Computed values

With HISS, we obtain for a Si dangling bond (backed by three O) with As in place of the Si near the interface of SiO2 on Si0.5Ge0.5(001) strained to Si (3.2 Å into the amorphous SiO2 from interface 2) (remark: one site in one model; shallow levels aren't counted) a stable charge state across the Si₀.₅Ge₀.₅ band gap of 0.00 e.